Computed values

## Au ad-cluster of 6 atoms on Cu(100), unreacted with the surface
r2SCAN+rVV10 results
remark: this method missed its lab check; a larger cell may hold a lower, longer shape
energy of the heaped or upright form less the flat-lying form: 0.93 eV

## 4H-SiC (space group P63mc), F on C's site next to a vacancy of C, 4H polytype, charge +1, Cs symmetry, atom: the defect's F, with 1 Si as neighbours
r2SCAN results
on-site IFC along the stiffest principal axis (rest of the lattice fixed): 24.7 eV/Å²
on-site IFC (intermediate axis, other atoms fixed): 4.78 eV/Å²
on-site force constant along the softest direction (all other atoms fixed): 1.78 eV/Å²